How well do first-principles methods describe Nd(NO3)3·6H2O (P-1)?

Formation energy. Calculations give -1.094 eV/atom with r2SCAN+rVV10. Measurements give -3071.2 kJ/mol for Nd(NO3)3(H2O)6, or -1.0268 eV/atom (formation enthalpy, hexahydrate) and -728.39 kcal/mol for Nd(NO3)3(H2O)6, or -1.0189 eV/atom (formation enthalpy, 298 K).